| formula | functional | remark | formation energy relative to CH4(g) and H2(g) [eV] |
|---|---|---|---|
| CHCHC(C)CHCH adsorbed on Si-terminated HfSi(210) (axes b < c < a) | rev-vdW-DF2 | this method missed its lab check | 6.98 |